Computed values

pristine NiAl (110) facet, surface Ni atom (bonded to 6 Al and 3 Ni, and to S of the adsorbate; 0.1 Å below the adsorbate-free surface's top heavy atom) beside intact adsorbed thiophene, adsorbate coverage of 1.08 per nm² by PBEsol ΔSCF on r2SCAN+rVV10 geometries (remark: its lab check passed, but had no case like this) -> Ni 2p3/2 XPS peak position on a Fermi-referenced binding-energy scale calibrated with one measured line 852.85 eV, XPS chemical shift of Ni 2p3/2 from the substrate component -0.03 eV
NiSi(010) (clean surface, Pnma indexing, b = shortest axis), surface Ni atom (bonded to 5 Si, and to Mo of the adsorbate; level with the adsorbate-free surface's top heavy atom) beside reacted Mo(CO)6 (split into C5MoO5 (on Ni and Si) and CO (on Ni)), adsorbate coverage of 0.89 per nm² by RPBE ΔSCF on r2SCAN+rVV10 geometries (remark: its lab check passed, but had no case like this; the thin slab distorts; the surface is metastable, as it has a lower form; its calibration, in a metal, may not carry over; other products may be lower) -> Ni 2p3/2 XPS peak position on a Fermi-referenced binding-energy scale calibrated with one measured line 852.76 eV